DFT results

Crystal	Symmetry	Case	Functional	Remark	Result
Ag₃PS₄ (silver thiophosphate)	I-42m, No. 121	(001) biaxial strain, ε = -2%	r²SCAN	-	total energy per atom referenced to zero strain 2.791 meV atom⁻¹; mean in-plane stress σ_∥ (positive = tensile) -1.018 GPa
UAs₂ (uranium diarsenide)	Pnma, No. 62	(100) biaxial strain, ε = +1.2%	GGA-PBEsol	-	a-axis length 6.901 Å; lattice parameter b 3.867 Å; unit cell dimension c 9.358 Å; mass per unit volume 10.32 g/cm^3; average nearest-neighbor distance ⟨d_NN⟩ 2.776 Å; distance from arsenic to the closest atom in its first coordination shell 2.602 Å
Y₂FeCoGe₄	P1, No. 1	-	N12	-	density of states N(E) averaged over approximately E_F ± 0.4 eV 0.582 states/eV per atom
PtCo₂	Fd-3m, No. 227	-	PBEsol+DMFT	-	theoretical bandgap 0.0 eV
TiRhCoIn	I-4m2, No. 119	-	vdW-DF-cx	-	density of states N(E) averaged over approximately E_F ± 0.4 eV 0.678 states/eV per atom; max. atomic spin moment m_s 0.931 Bohr magnetons
CdHg₃BeTe₅	R3m, No. 160	-	MACE-MPA-0+D3(BJ) (machine-learned potential)	-	lowest optical-branch frequency at the BZ center (negative for an imaginary mode) 16.45 cm⁻¹
CuNbO₃	C2/m, No. 12	under uniaxial strain of +3% in the [100] direction	HSE	-	maximum first-shell bond length around oxygen 2.059 Å; average lateral strain -0.669 %
RhCo₃Ni₂Pt₆	I4/mmm, No. 139	-	GGA-PBEsol	-	mass per unit volume 16.50 g/cm^3; average nearest-neighbor distance ⟨d_NN⟩ 2.621 Å; a-axis length 3.777 Å; unit cell dimension c 22.12 Å; average Pt-site bond length (first coordination sphere) 2.764 Å
rhodochrosite (manganese carbonate)	R-3c, No. 167	-	LDA	doubtful	reciprocal of the direction-averaged inverse hole effective mass 3.043 m₀
In4GaAsSb4	Imm2	-1.6% biaxial strain in the (001) plane	GGA-PBEsol	-	mean in-plane stress σ_∥ (positive = tensile) -1.088 GPa
FeBi₂F₈	C2/m, No. 12	(001) biaxial strain, ε = +1%	HSE	-	a-axis length 10.09 Å; lattice parameter b 7.414 Å; unit cell dimension c 4.736 Å; mass per unit volume 6.263 g/cm^3; average nearest-neighbor distance ⟨d_NN⟩ 2.110 Å; distance from bismuth to the closest atom in its first coordination shell 2.137 Å
La₄CuAg₂Ga	R-3m, No. 166	-	SevenNet-l3i5 (machine-learned potential)	-	cell volume per atom 27 Å³ per atom
PtMn	P4/mmm, No. 123	under biaxial strain of +3% in the (100) plane, other dimensions fixed	MS-PBEl	-	net magnetization 0.0 μB/atom
Rb₅AgAs₂	R-3m, No. 166	-	WC	-	average electron effective mass 0.17 m₀
BaTiP₂	P4/nmm, No. 129	-	PET-OMat-S (machine-learned potential)	without LO-TO splitting	ω_max(Γ) 434 cm⁻¹
BaMg₄GeSi₂	P4/mmm, No. 123	-	LDA	-	density of states N(E) averaged over approximately E_F ± 0.2 eV 0.197 states/eV per atom